[LAK ΔSCF on r2SCAN geometries] amorphous InGaZnO4, In atom (neighbours O at 2.07, 2.12, 2.13, 2.14 and 2.36 Å; nearest metal Zn at 3.20 Å; 2.57 Å from the defect) at an O vacancy (charge +2; the missing O was bonded to 1 In, 1 Ga and 1 Zn; nearest metals Zn at 2.3 Å, In at 2.6 Å, Ga at 2.7 Å, Zn at 3.2 Å and In at 3.4 Å) (remark: not checked against measurements; a learned potential made the glass; without the cell's charged background, about 0.2 eV higher per unit of positive charge): core-level In 3d binding-energy shift (relative to its element's mean in the defect-free film) = 0.19 eV